First-principles data

gas-phase dissociative ionization e⁻ + Co(EtCp)H → CoH⁺ + EtCp + 2 e⁻ by ωB97M-V//ωB97X-D3(BJ) (remark: not checked against measurements) -> 0 K thermochemical threshold energy 11.21 eV